Simulation summary

DFT-r2SCAN run on Ag₅Cl₄F (space group I4/mmm, no. 139), biaxial ε∥ = -1.2%, (001) plane finished: E(ε) − E(0) = 1.321 meV atom⁻¹, mean in-plane stress (negative in compression) = -0.730 GPa
r2SCANh run on In₇Te₁₀ (space group R32, no. 155), biaxial ε∥ = -0.75%, (0001) plane finished: theoretical Eg = 1.89 eV
DFT-PBEsol run on Mn₂MoNiO₆ (space group R3, no. 146), at 2 GPa (remark: doubtful) finished: magnetization M = 0.66 μB per atom
DFT-PBEsol run on Ni5Ag4 (space group I4/m) finished: mean density of states in a window of roughly ±0.2 eV centred on EF = 1.242 states/eV per atom, spin polarization around the Fermi energy = -54.24 %, maximum local spin moment = 0.520 μ_B
DFT-r2SCAN run on Ta3WAl12 (space group Immm), +2% biaxial strain in the (001) plane finished: theoretical Eg = 0.00 eV
EAM (force field) run on MoAu2 (space group P6/mmm) finished: mean atomic volume = 17.5 Å³/atom
DFT-PBEsol run on AgAlO2 (space group Pna21), +0.5% biaxial strain in the (001) plane finished: median optical excitation energy = 7.200 eV, E(ε) − E(0) = 0.204 meV atom⁻¹, mean in-plane stress (negative in compression) = 0.694 GPa
RS-DDH run on Br₂Cl₄Rb₂Te (space group I4/mmm, no. 139) finished: theoretical smallest direct gap = 4.234 eV